At the DFT-HSE06 level, MgZn$_{2}$P$_{2}$ (space group #164) shows a calculated least direct gap of 2.16 eV.

At the r2SCAN+rVV10 level, La$_{2}$TeF$_{4}$ (space group #166) shows a volume of 17.9 Å³/atom.